Calculated properties

Compound, System, Method, Lattice parameter a [angstrom], Unit cell dimension b [angstrom], Cell parameter along the c axis [angstrom], Average of the 4 shortest interatomic distances from the doping site [angstrom], ΔV_atom/V_atom [%]
wurtzite-derived zinc silicon nitride, "Se_Si center, 1-in-8 replacement", r2SCAN, 5.384, 6.248, 5.039, 2.003, 3.089